{"formula": "Pt4Ge", "sg": "P3m1", "xc": "r2SCAN+rVV10", "volume [Å³/atom]": 15.3}